MnMoCS [P-6m2] by PBE -> V/N 11.9 A^3/atom
ScPb2SbO6 [P4/mmm] by r²SCAN+rVV10 -> Debye temperature from elastic constants 459.7 K